Computed values

r2SCAN+SOC gives bismuth incorporated on the antimony sublattice (BiSb) (6-fold site) in Pd6YSb4 [P-6m2] (1 out of 12) a density of states within about 0.4 eV of the Fermi level of 0.428 states/eV per atom.
DFT (r2SCAN) predicts that Al2GaN2As [P1] has a density of states within about 0.4 eV of the Fermi level of 0.049 states/eV per atom.
DFT-PBEsol predicts that the (100) surface of IrRuBaAs2 [I-4m2] (8.2 Å thick) has a work function of 3.94 eV.
DFT (LDA) predicts that iodine incorporated on the bromine sublattice (IBr) (site 2 of 2) in BiInTl2Br6 [R3] (1 out of 18) (remark: doubtful: it includes the strain energy of another functional's geometry) has a substitution energy of 0.34 eV.
PET-OMAD-S (machine-learned potential) predicts that ordered Ta0.75Nb0.25Pd2 [Immm] has a highest zone-centre vibration of the computed cell of 214.6 cm⁻¹ and an energy of mixing from TaPd2 and NbPd2 in the I4/mmm structure of -0.740 meV/atom.
DFT (r2SCAN) gives the (001) surface of InPdCa4 [C2/c] (5.6 Å thick) a work function of 2.78 eV.
r2SCAN+D3(BJ) gives phosphorus incorporated on the sulfur sublattice (P_S) (next to 2 Mo and 1 V) in MoTiV2S8 [Pmm2] (12.5% P-doped) a density of states within about 0.4 eV of the Fermi level of 0.323 states/eV per atom, a spin polarisation near the Fermi level of 5.33 %, a net spin moment of the cell of 1.893 μB and a largest spin moment on one atom of 1.366 μB.
DFT (r2SCAN) gives molybdenum incorporated on the silicon sublattice (MoSi) in B20 RuSi (1 out of 16) a lattice constant a of 4.718 Å, a mean distance from the doped site to its 13 nearest neighbours of 2.716 Å and a change in volume per atom of 0.817 %.
DFT (LDA) predicts that a 2D slab of ordered ZrSe0.75Te1.25 [Pm] (2-layer stack) (remark: doubtful) has a work function of 5.10 eV.
hybrid DFT (HSE06) gives a neutral Y vacancy in YSc4AlN6 [P3m1] (48-atom cell) (remark: doubtful: the moment doesn't fit the electron count, so bands are partly filled on this k-mesh) a theoretical widest gap near the Fermi level of 1.159 eV, a theoretical gap between filled and empty levels of 0.000 eV, a net spin moment of the cell of 1.5 μB and a largest spin moment on one atom of 0.235 μB.
DFT (r2SCAN) predicts that gallium incorporated on the aluminum sublattice (GaAl) (site 1 of 3) in Al4Au3MgCa2 [C222] (1 out of 12) has a lattice constant a of 6.068 Å, a lattice constant b of 6.072 Å, a lattice constant c of 11.15 Å, a mean distance from the doped site to its 4 nearest neighbours of 2.610 Å and a change in volume per atom of 0.010 %.
hybrid DFT (HSE06) gives zinc incorporated on the copper sublattice (ZnCu) in stannite-type CoCu2GeS4 (1 out of 8) (remark: not the ground state) a theoretical widest gap near the Fermi level of 1.314 eV, a theoretical gap between filled and empty levels of 0.000 eV, a net spin moment of the cell of 11 μB and a largest spin moment on one atom of 2.381 μB.
MGGAC gives the neutral silver vacancy (VAg) (next to 5 Ag, 1 Ru and 8 Sc) in Ag3RuSc4 [P4/mmm] (32-atom host supercell) a density of states within about 0.4 eV of the Fermi level of 0.764 states/eV per atom.
DFT (r2SCAN) predicts that cadmium incorporated on the aluminum sublattice (CdAl) (site 6 of 8) in ordered AlAs0.125Sb0.875 [P3m1] (1 out of 32) (remark: doubtful: the moment doesn't fit the electron count, so bands are partly filled on this k-mesh) has a net spin moment of the cell of 0.555 μB and a largest spin moment on one atom of 0.076 μB.
r2SCAN+rVV10 predicts that the (10-10) surface of Fe2Co [P-3m1] (10.3 Å film) has a magnetic moment of 2.48 μB/atom.
optB88-vdW predicts that Ag3Pd3InSb [Imm2] (remark: doubtful: it includes the strain energy of another functional's geometry) has an energy of mixing from Ag6InSb and Pd6InSb in the I4/mmm structure of -74.56 meV/atom.